Calculated properties

[DFT-PBEsol] rutile TiO2 with 1 Ge for Ti in 8 formula units, (001) film at +2% biaxial strain, space group P1, the ideal rutile cell's axes a ≤ b (remark: the same calculation in PBEsol on the r2SCAN+rVV10 structure missed its lab check): aa component of the electronic dielectric tensor = 6.41, relative permittivity at optical frequencies for E ∥ b = 6.43, optical dielectric constant along the c axis = 8.06
[DFT (LDA)] rutile TiO2 with 1 Ga for Ti and 1 Ta for Ti in 16 formula units, lowest arrangement found, stress-free, space group Fmmm, the ideal rutile cell's axes a ≤ b (remark: the same calculation in PBEsol on the r2SCAN+rVV10 structure missed its lab check): aa component of the electronic dielectric tensor = 7.06, relative permittivity at optical frequencies for E ∥ b = 7.06, optical dielectric constant along the c axis = 8.34
[DFT-PBEsol] oxygen-deficient Al-doped rutile TiO₂ (2 Ti-site Al and 1 O vacancy in 16 f.u.), lowest-energy arrangement considered, (101) film with in-plane lattice parameters fixed to those of IrO₂, SG P1, axes as in ideal rutile (remark: the same calculation in PBEsol on the r2SCAN+rVV10 structure missed its lab check; the rutile cell can't hold a distortion that may lower it; functionals give different space groups; for one orientation of the dopants): aa component of the electronic dielectric tensor = 6.33, relative permittivity at optical frequencies for E ∥ b = 6.13, optical dielectric constant along the c axis = 7.63
[DFT (LDA)] Ruddlesden-Popper Ca3Zr2O7, (001) film at -2% biaxial strain, space group Cmc21, the ideal Ruddlesden-Popper cell's axes a ≤ b (remark: the same calculation in PBEsol on the r2SCAN+rVV10 structure missed its lab check): aa component of the electronic dielectric tensor = 4.43, relative permittivity at optical frequencies for E ∥ b = 4.43, optical dielectric constant along the c axis = 4.34